{"compound": "amorphous HfO2 with 6.7 OH per nm²", "system": "reaction O-H* + HfCp(NMe2)3 → O-Hf(C5H5)(NMe2)2* + HNMe2 (HfCp(NMe2)3 = (cyclopentadienyl)tris(dimethylamido)hafnium) at a full inhibitor layer of 1-octanethiol (bound by OctSH + OH* → C8H17S* + H2O; 4.2 per nm²), less one molecule per cell,, 1.19 nm² cell, gas at 10 Pa", "method": "transition-state theory on HSE06-D3(BJ)//r²SCAN+rVV10", "remark": "not checked against measurements; a surface atom is drawn up, over an unknown barrier; from a constrained structure, not a true saddle; one patch of a glass that a learned potential made; the top may be a constrained point on the way into the layer; with estimated vibrations", "log10 of the rate constant of the reaction from the adsorbed state in s⁻¹ (250 °C)": -13.5}